Calculated properties

Within hybrid DFT (HSE06), an iron atom occupying a silicon lattice site (Fe_Si) in 3C-SiC (3C, q = 0, S = 2, ~C_3v) (remark: may be spin-contaminated) is found to have a total spin-up minus spin-down population of the C atoms of 0.16 electrons, a total spin-up minus spin-down population of the Fe atoms of 3.63 electrons and a total spin-up minus spin-down population of the Si atoms of 0.21 electrons.